Simulation summary

[DFT (r2SCAN)] CuHfSn [P6₃/mmc]: density = 11.04 g/cm³, mean distance to the nearest neighbour = 2.720 Å, lattice constant a = 4.452 Å, lattice constant c = 6.323 Å, shortest distance from Sn to another atom = 2.571 Å
[hybrid DFT (HSE06)] Br₄HgLi₂ [I4̄]: density = 4.206 g/cm³, mean distance to the nearest neighbour = 2.554 Å
[DFT (r2SCAN)] CoNb2Si2 [C2/m]: density = 7.100 g/cm³, mean distance to the nearest neighbour = 2.375 Å, lattice constant a = 9.678 Å, lattice constant b = 3.658 Å, lattice constant c = 9.085 Å, β of the conventional cell = 118.9 °
[DFT (PBEsol)] CdPbTe₂ [P4̄m2]: density = 5.988 g/cm³, mean distance to the nearest neighbour = 2.932 Å, lattice constant a = 4.709 Å, lattice constant c = 14.38 Å, mean distance from the Pb site to its 4 nearest neighbours = 3.105 Å
[DFT (r2SCAN)] Sr5Bi2OSe [P4/mmm] (remark: doubtful: two programs disagree under PBEsol): density = 5.442 g/cm³
[hybrid DFT (HSE06)] Ag₂Ge₄O₉ [Pca2₁]: density = 5.716 g/cm³, mean distance to the nearest neighbour = 1.835 Å, lattice constant a = 16.28 Å, lattice constant b = 4.795 Å, lattice constant c = 9.678 Å, mean distance from the Ag site to its first shell of neighbours = 2.394 Å
[DFT (r2SCAN)] Se₂Sn₅Te₃ [Immm]: density = 6.216 g/cm³, mean distance to the nearest neighbour = 3.062 Å, lattice constant a = 4.402 Å, lattice constant b = 6.257 Å, lattice constant c = 22.00 Å, mean distance from the Sn site to its 6 nearest neighbours = 3.119 Å
[HSE06+D3] C₆H₁₂S₂ [P1̄]: density = 1.205 g/cm³, mean distance to the nearest neighbour = 1.170 Å, lattice constant a = 4.569 Å, lattice constant b = 9.529 Å, lattice constant c = 10.31 Å, mean distance from the S site to its first shell of neighbours = 1.711 Å